crystal & system & functional & remark & result \\
\hline
interstitial H near the interface of Si4O5N2 on Si(001) & 1.9 Å into the amorphous Si4O5N2 from interface 2, bonded to 1 N at charge +1, bonded to 1 Si at charge -1 & HISS & one site in one model; its depth differs with its charge; the same calculation in HSE06 missed its lab check & E(+1/-1) − E_V, with E_V of Si 1.37 eV \\
interstitial H near the interface of Si3N4 on Si(001) & 0.5 Å into the Si from interface 1, bonded to 1 N at charge +1, bonded to 2 Si at charge -1 & TASK & one site in one model; the same calculation in HSE06 missed its lab check & E(+1/-1) − E_V, with E_V of Si 0.86 eV \\
interface model 3 of SiO2 on Si(001) & Si dangling bond (backed by three Si, a centre of the Pb family) near the interface, 0.9 Å deep in Si, measured from interface 1 & HSE06 hybrid DFT & one site in one model; this method failed its lab check & E(0/-1) − E_V, with E_V of Si 0.85 eV \\
missing silicon atom near the interface of pseudomorphic Si0.5Ge0.5 on Si(001) & distance into Si0.5Ge0.5 from interface 1: 7.7 Å, first coordination shell of 2 Ge and 2 Si & HSE06 hybrid DFT & one site in one model; this method missed its lab check & E(-1/-2) − E_V, with E_V of Si 1.16 eV; E_CBM(Si) − ε(-1/-2) -0.03 eV \\
interstitial H near the interface of HfO2/SiO2 on Si(001) & 0.7 Å into the Si from interface 1, the upper (001) face of Si against SiO2, bonded to 2 Si at charge +1, bonded to 1 Si at charge -1 & HSE06 hybrid DFT & one site in one model; this method missed its lab check & E(+1/-1) − E_V, with E_V of Si 0.92 eV; E_CBM(Si) − ε(+1/-1) 0.21 eV; (+1/-1) charge transition level above the VBM of amorphous SiO2 4.87 eV; E_CBM(a-SiO2) − ε(+1/-1) 2.60 eV; (+1/-1) charge transition level above the VBM of amorphous HfO2 4.12 eV; E_CBM(a-HfO2) − ε(+1/-1) 1.44 eV \\
O vacancy near the interfaces of Hf0.5Zr0.5O2 over SiO2 on Si(001) & 0.9 Å into the amorphous Hf0.5Zr0.5O2 from interface 3, the second interface of SiO2 with Hf0.5Zr0.5O2, at a site bonded to 1 Si + 2 Zr & r2SCAN meta-GGA & one site in one model; one charge is only metastable; the glass itself may hold the carrier; the same calculation in HSE06 missed its lab check & E(+1/0) − E_V, with E_V of Si -0.57 eV; E(0/-1) − E_V, with E_V of Si 1.01 eV \\
an O vacancy near the interface of HfO2 on Si(001) & 2.7 Å into the amorphous HfO2 from interface 1, the upper (001) face of Si against HfO2, at a site bonded to 3 Hf & HISS & one site in one model; one charge is only metastable; the same calculation in HSE06 missed its lab check & E(+1/0) − E_V, with E_V of Si 1.54 eV \\
a Si dangling bond (backed by three Si) near the interface of ZrO2/SiO2 on Si(001) & 0.7 Å into the Si from interface 4, the lower (001) face of Si against SiO2 & HSE06 hybrid DFT & one site in one model; this method failed its lab check & E(0/-1) − E_V, with E_V of Si 0.79 eV; E_CBM(Si) − ε(0/-1) 0.33 eV; (0/-1) charge transition level above the VBM of amorphous ZrO2 4.09 eV; E_CBM(a-ZrO2) − ε(0/-1) 0.98 eV; (0/-1) charge transition level above the VBM of amorphous SiO2 4.56 eV; E_CBM(a-SiO2) − ε(0/-1) 2.91 eV \\
N on Si's site near the interface of Al2O3 on Si(001) & 3.5 Å into the Si from interface 1, the upper (001) face of Si against Al2O3 & r2SCAN meta-GGA & one site in one model; the same calculation in HSE06 missed its lab check & E(0/-1) − E_V, with E_V of Si 0.62 eV \\
an N vacancy near the interface of Si2N2O on Si(001) & 3.2 Å into the amorphous Si2N2O from interface 2, at a site bonded to 3 Si & HSE06 hybrid DFT & one site in one model; a metastable level; this method missed its lab check & E(0/-1) − E_V, with E_V of Si 0.88 eV; E_CBM(Si) − ε(0/-1) 0.25 eV; (0/-1) charge transition level above the VBM of amorphous Si2N2O 2.55 eV; E_CBM(a-Si2N2O) − ε(0/-1) 2.46 eV \\